Simulation summary

[SevenNet-l3i5 (machine-learned potential)] V2NbTa2C5 (001) surface (Immm, #71), 15.3 Å thin film: surface energy γ = 2.83 J/m^2
[LDA] β-germanium(IV) nitride (0001) surface (P6_3/m, #176), 6.2 Å thin film (remark: doubtful: it includes the strain energy of another functional's geometry): surface energy γ = 2.19 J/m^2
[MEAM (force field)] L12 Pd3Fe (111) surface, 11.0 Å thin film: surface energy γ = 1.78 J/m^2
[PBEsol] Cu3Sn (0001) surface (P6_3/mmc, #194), 4.3 Å thin film: surface energy γ = 1.12 J/m^2
[r²SCAN] CrSb2 (Pnnm), (010) surface, 10.3 Å film (remark: not the ground state; doubtful: it includes the strain energy of another functional's geometry): surface energy γ = 0.79 J/m^2
[MACE-MPA-0 (machine-learned potential)] InAlSb2 (R3m), (11-20) surface, 6.7 Å film: surface energy γ = 0.42 J/m^2
[SevenNet-0 (machine-learned potential)] Ti2HfCN2 (010) surface (Imm2, #44), 4.3 Å thin film: surface energy γ = 1.52 J/m^2
[r²SCAN] TaSi3C4 (11-20) surface (P3m1, #156), 4.7 Å thin film (remark: doubtful: it includes the strain energy of another functional's geometry): surface energy γ = 2.47 J/m^2
[r²SCAN] ZrTiGeSi3 (C2), (100) surface, 10.9 Å film: surface energy γ = 1.54 J/m^2
[PBEsol] TaAsP (100) surface (C2/m, #12), 8.0 Å thin film: surface energy γ = 1.63 J/m^2
[LDA] TiMoN (I41md), (110) surface, 5.9 Å film (remark: doubtful: it includes the strain energy of another functional's geometry): surface energy γ = 3.12 J/m^2
[PBE] TiNbO4 (100) surface (Cmmm, #65), 6.7 Å thin film: surface energy γ = 0.47 J/m^2
[PBE] MnCdPI (11-20) surface (P3m1, #156), 3.9 Å thin film: surface energy γ = 0.12 J/m^2
[MACE-MPA-0 (machine-learned potential)] niobium arsenide (NbAs) (I4_1md, #109), (110)-oriented surface, 8.5 Å thin film: surface energy γ = 1.67 J/m^2
[PBE] CdZn3O4 (11-20) surface (P3m1, #156), 6.7 Å thin film: surface energy γ = 0.70 J/m^2
[r²SCAN] Ga3Al2AsSb4 (100) surface (Imm2, #44), 4.3 Å thin film: surface energy γ = 0.50 J/m^2